Simulation summary

Within HSE06 hybrid DFT, tetragonal K2HgSnTe4 (I-42m) is found to have a lattice thermal conductivity in its best direction at 300 K by the Boltzmann equation in HSE06 of 1.07 W/(m K).
NaSrZrSbO6 (F-43m) was studied in r2SCAN meta-GGA, where its formation energy equals -2.69 eV per atom.
Within PBE0, Ba2Sc2O5 (Ima2) (remark: without LO-TO splitting) is found to have a highest zone-center phonon frequency of 722 cm⁻¹.
cubic Tb4PdGa12 (Im-3m) was studied in r2SCAN meta-GGA, where its width of the hyperbolic range of photon energy equals 0.00 eV, its chroma C* equals 2, its lightness L* equals 83, its redness a* equals 0.00, its yellowness b* equals -2 and its least plasma energy over polarisations equals 3.66 eV.
Within r2SCAN meta-GGA, ZrMnSi (Pnma) is found to have a transmittance of daylight through a film 10 nm thick of 22 %, a plasmonic quality −ε1/ε2 at 633 nm of 0.00, a reflectance at 633 nm of 51 %, a contrast of the reflectance between polarisations at 633 nm of 10 points, a mean ε2 of the transitions between bands from 800 to 2500 nm of 35.3 and a mean absorption of a small sphere in water from 700 to 1350 nm of 4.5 μm² per μm³.
tetragonal GdB2C2 (P4/mbm) was studied in r2SCAN meta-GGA, where its shear modulus equals 131 GPa and its Young's modulus equals 316 GPa.
orthorhombic K3TaO4 (Fmm2) was studied in HSE06 hybrid DFT, where its volume equals 19.5 Å³ per atom.
monoclinic Ga4Se3S2 (C2/m) was studied in PBEsol with the coupling to phonons, where its Sommerfeld coefficient γ equals 6.21 mJ/(mol K²).